InGaS2 (indium gallium sulfide) (#160) by HSE06 → cell volume per atom 27.0 Å3/atom
Cu5Hg2BeGe2Te10 (#121), NM calculation by r2SCAN → cell volume per atom 27.7 Å3/atom
LiTlO2 (I41/amd) by r²SCAN+rVV10 → cell volume per atom 11.8 Å3/atom
Y3Hf2Ge3 (P63/mcm) by r2SCAN → cell volume per atom 22.3 Å3/atom
GeSi4Cl2 (#164) by r²SCAN+D4 → cell volume per atom 23.3 Å3/atom
Ni6Pd5Ge6 (nickel palladium germanide) (#139) by r2SCAN → cell volume per atom 14.0 Å3/atom
NaLiCuP (sodium lithium copper phosphide) (#31) by r2SCAN → cell volume per atom 19.4 Å3/atom
Ba4Sr2Hf4Nb4O19 (#139) by r2SCAN → cell volume per atom 14.4 Å3/atom
Ni5Pt6 (P1) by r2SCAN → cell volume per atom 13.5 Å3/atom
TlTiSbO6 (P312) by r2SCAN → cell volume per atom 12.3 Å3/atom
Zr5Ge3 (zirconium germanide) (#193) by r2SCAN → cell volume per atom 19.9 Å3/atom
platinum(II) sulfate (#15) by r2SCAN → cell volume per atom 14.3 Å3/atom